Simulation summary

At the harmonic transition-state theory on r²SCAN+rVV10//rev-vdW-DF2 level, the dissociation of adsorbed C₂H₄ into adsorbed CH₂CH and H on C-precovered Rh(111) (4.0 C atoms per nm²) (periodic surface cell of 1.01 square nanometres) (remark: the same calculation in rev-vdW-DF2 missed its lab check on clean surfaces' barriers; any barrier to entering the layer is left out; the slab's lower magnetic state isn't used) shows a common logarithm of the reaction probability per surface collision from the gas phase at 300 °C, layer blocking not included of 0.0.